Simulation summary

Q: What does r2SCAN on r2SCAN+rVV10 geometries give for a surface O atom (bonded to 3 Al, and to B of the adsorbate; 0.1 Å above the adsorbate-free surface's top heavy atom) beside intact adsorbed BMe3 on bare α-Al2O3(0001) (coverage 0.73 per nm²)?
A: The Bader effective charge of oxygen in the ground state is -1.64 e and the Bader charge on O in the core-hole state, including the charge of the hole is -0.96 e.